DFT results

According to DFT (PBEsol), CdAg2TiS4 [I-4] has a static εr of 12.7.